Simulation summary

Crystal	Symmetry	System	Functional	Remark	Result
NpOSe	P4/nmm, #129	S at the Se position (S(Se)), 1-in-8 replacement	PBEsol+U	-	total spin moment per cell 24.83 μ_B; maximum spin magnetic moment on a single atom 2.998 μ_B
Zn₅STe₄	Imm2, #44	-	DFT-r2SCAN	-	formation energy per atom -0.62 eV per atom
Zr₃Hf₂S₇Se₃	Cm, #8	-	HSE06+D3	-	theoretical lowest direct bandgap 1.506 eV
CuGa4AlTe8	P-42m	-	DFT-HSE06	-	theoretical maximum gap around the Fermi energy 1.015 eV; theoretical E_gap (HOMO-LUMO) 1.015 eV
Ni7In3	C2/m	(010) surface, 5.7 Å film	DFT-HSE06	-	theoretical Eg 0.00 eV
SnCaP₂O₈	C2/m, #12	Sb at the P position (Sb(P)), 1-in-6 replacement	DFT-HSE06	-	a 8.096 Å; b lattice parameter 5.375 Å; unit-cell parameter c 7.232 Å; average distance from the dopant site to its 4 nearest neighbors 1.860 Å; ΔV/V (per-atom volumes) 2.440 %
Zn₃Pt	Pm3̄m, #221	Co at the Pt position (Co(Pt)), 1-in-8 replacement	DFT-HSE06	-	mean density of states in a window of roughly ±0.4 eV centred on EF 0.280 states/eV per atom
Fe2CoNi3	P-3m1	(11-20) surface, 6.2 Å film	HSEsol	doubtful: the cells may be in different spin or electronic states, so their differences needn't come from the stated change	magnetization M 1.77 μB/atom
(101̄0) Rh₃Y₂Si surface	P6₃/mmc, #194	4.7 Å thick film	PET-OMat-S (machine-learned potential)	-	surface formation energy 1.44 J/m2
NaLuO2	R-3m	(11-20) surface, 9.9 Å film	HSE12	-	EA 1.29 eV
Ga₂RuSc₄Mg	R3̄m, #166	neutral Ga-on-Ru antisite defect (Ga(Ru)), vs. pure elements, 32 atoms/cell	vdW-DF-cx	doubtful: it includes the strain energy of another functional's geometry	formation energy E_f -0.35 eV
Ga₄Eu	I4/mmm, #139	-	HISS	-	theoretical Eg 0.00 eV
Y2Cu2GeSn	P3m1	(11-20) surface, 4.4 Å film	DFT-r2SCAN	-	EA 3.37 eV
Pt2Ni2GeSi	P4mm	Pd substituting for Ni, 1 in 8	DFT-r2SCAN	-	a 3.613 Å; unit-cell parameter c 6.138 Å; average distance from the dopant site to its 12 nearest neighbors 2.638 Å; ΔV/V (per-atom volumes) 1.854 %
YLa₂MgO	P4/mmm, #123	F at the O position (F(O)), 1-in-6 replacement	DFT-PBEsol	-	substitution energy E_sub 1.02 eV
(001) Pt₆MnTi₅ surface	Immm, #71	11.8 Å thick film	DFT-r2SCAN	doubtful	average distance from each atom to its closest neighbor 2.719 Å; slab thickness between the outermost nuclei 10.28 Å; smallest interatomic separation 2.646 Å
(101̄0) Fe₅Si surface	P3̄m1, #164	6.8 Å thick film	DFT-r2SCAN	-	work function φ 4.25 eV
Al₆Ni₃Co₂Ru	I4mm, #107	neutral Ni vacancy (V(Ni)) (site 2 of 3), vs. pure elements, 24 atoms/cell	GAM	doubtful: it includes the strain energy of another functional's geometry	formation energy E_f 3.12 eV
ZnSiO₃ ilmenite	-	Ir at the Si position (Ir(Si)), 1-in-8 replacement	DFT-r2SCAN	-	total spin moment per cell 1 μ_B; maximum spin magnetic moment on a single atom 0.505 μ_B
Cu₃Sr₂S₄O	Imm2, #44	-	DFT-r2SCAN	-	formation energy per atom -1.08 eV per atom
(112̄0) IrCdRbCl₆ surface	P312, #149	9.8 Å thick film	DFT-HSE06	-	theoretical lowest direct bandgap 2.471 eV
MnFe₂GeN	I4/mcm, #140	-	DFT-r2SCAN	not the ground state; doubtful; without LO-TO splitting	top zone-centre optical mode 604 1/cm
Ga₂CuEu	Cmcm, #63	-	DFT-PBEsol	-	mean density of states in a window of roughly ±0.4 eV centred on EF 1.798 states/eV per atom; spin polarization near EF 77.71 %; modulus of rigidity (Hill average) 32.04 GPa; modulus of elasticity (Hill average) 82.63 GPa; frequency of the highest optical mode at Γ in the computed cell 219.5 1/cm; maximum spin magnetic moment on a single atom 6.735 μ_B
Cs2TeO3	P3	Ga substituting for Te, 1 in 6	DFT-r2SCAN	-	a 6.790 Å; unit-cell parameter c 8.014 Å; average distance from the dopant site to its 3 nearest neighbors 1.780 Å; ΔV/V (per-atom volumes) 0.071 %
wurtzite InP	P6₃mc, #186	Ti at the In position (Ti(In)), 1-in-24 replacement	DFT-PBEsol	doubtful: the moment doesn't fit the electron count, so bands are partly filled on this k-mesh	total spin moment per cell 0.751 μ_B; maximum spin magnetic moment on a single atom 0.530 μ_B
GaAu₂Te₃	Cc, #9	Br at the Te position (Br(Te)) (site 3 of 3), 1-in-18 replacement	mBEEF	doubtful: it includes the strain energy of another functional's geometry	substitution energy E_sub -0.36 eV
(100) Sc₂La₂Sb₂P surface	I4/mmm, #139	4.8 Å thick film	DFT-r2SCAN	-	mean density of states in a window of roughly ±0.2 eV centred on EF 1.161 states/eV per atom
(100) AuRh₂Zr₂ surface	P4/mbm, #127	11.0 Å thick film	DFT-PBEsol	doubtful: the cells may differ in a second way, such as a distortion that only some of them made, so their differences needn't come from the stated change	mean density of states in a window of roughly ±0.2 eV centred on EF 0.598 states/eV per atom
HfLi₂Na₂O₄	C2/m, #12	-	DFT-PBEsol	-	modulus of rigidity (Hill average) 45.34 GPa; modulus of elasticity (Hill average) 112.9 GPa; Poisson's ratio (Voigt–Reuss–Hill average) 0.245; polycrystalline longitudinal sound velocity 5.343 km s⁻¹; S-wave velocity of the polycrystalline material 3.106 km s⁻¹
Nb₂Ta₃Hf₂C₇	I4mm, #107	N at the C position (N(C)) (site 6 of 7), 2.86% N doping	r2SCAN+SOC	-	mean density of states in a window of roughly ±0.4 eV centred on EF 0.289 states/eV per atom
Zn₇HgSe₈	Pm, #6	neutral Se vacancy (V(Se)) (site 5 of 8), 32-atom supercell	DFT-HSE06	-	theoretical maximum gap around the Fermi energy 1.641 eV; theoretical E_gap (HOMO-LUMO) 1.641 eV
Cu₅CoY₆	C2/m, #12	Au at the Cu position (Au(Cu)) (site 2 of 3), 1-in-10 replacement	DFT-HSE06	-	mean density of states in a window of roughly ±0.4 eV centred on EF 0.553 states/eV per atom